crystal	case	functional	remark	result
wurtzite GaN with Li on 16.7% of the cation sites and Ta on 16.7% of the cation sites	stress-free, one quasi-random Ga32Li8Ta8N48 cell	hybrid DFT (HSE06)	this method missed its lab check	calculated Eg (counting any defect levels) 1.48 eV
rock-salt CaO with 4 Mg for Ca in 16 formula units	one quasi-random cell, stress-free, space group Cm	DD-PBE0 on r2SCAN+rVV10 geometries	not checked against measurements	calculated Eg 6.62 eV
4L GaSe (AbbA/BccB/CbbC/BaaB)	site letters run upward through the stack, cations lowercase and anions uppercase	HSE06 on r2SCAN+rVV10 geometries	not checked against measurements	calculated Eg 2.13 eV
Ca-Zr co-doped h-BN-like AlN (8.33% Ca, 8.33% Zr of cation sites), constrained to be planar	epitaxially strained to the (0001) plane of the wurtzite phase at 0% biaxial strain, single Al40Ca4Zr4N48 SQS	DFT (r2SCAN)	the same calculation in HSE06 missed its lab check	calculated Eg (counting any defect levels) 1.96 eV